Computed values

With r2SCAN+D4, we obtain for LaAlGeI2 (R3m) a volume of 34 Å³ per atom.